First-principles data

DFT-r2SCAN predicts that strontium peroxide (SrO2) (C2/c) has a single-axis rms displacement u_rms (Sr, 298 K) of 0.086 Å and a single-axis rms displacement u_rms (O, 298 K) of 0.103 Å. r²SCAN+rVV10 gives BiScSe3 (P2_1/m) a single-axis rms displacement u_rms (Bi, 298 K) of 0.131 Å, a single-axis rms displacement u_rms (Sc, 298 K) of 0.107 Å and a single-axis rms displacement u_rms (Se, 298 K) of 0.110 Å.